Simulation summary

With DFT (PBEsol), we obtain for L12 TiCo₃ (space group #221) a net magnetization of 0.59 μB per atom. With DFT (r2SCAN), we obtain for Nb₄Al₃ (space group #139) a unit-cell parameter a of 3.431 Å, a lattice parameter c of 20.66 Å, a ρ of 6.183 g/cc, an average nearest-neighbor distance ⟨dNN⟩ of 2.802 Å, a min. Nb–1NN distance of 2.769 Å and a maximum distance from Nb to its first-shell neighbors of 3.431 Å. Calculations on BaSrGe₂Se₄ (space group #10) with DFT (PBEsol) yield a softest optical mode frequency at q = 0 (negative if unstable) of -44.77 cm⁻¹. With DFT (LDA), we obtain for NbWS₅ (space group #11) (on the lattice of NbWSe5) a density of electronic states g(E) within roughly 0.4 eV on either side of the Fermi level of 0.191 states/eV per atom. Calculations on BaSrAgP (space group #216) with DFT (PBEsol) yield a volume per atom of 27.7 Å3/atom. Calculations on FePdSe₄ (space group #12) (spins parallel) with rev-vdW-DF2+SOC yield a net magnetization of 0.20 μB per atom. Calculations on cubic perovskite cesium cadmium fluoride with PBEsol+D3(BJ) yield a computed minimum vertical band gap of 4.567 eV. With EAM (force field), we obtain for Ta2Mo5 (space group R-3m) (+2% biaxial strain in the (10-10) plane, other dimensions held) a strain energy of 21.10 meV per atom and a mean in-plane stress (negative in compression) of 9.983 GPa.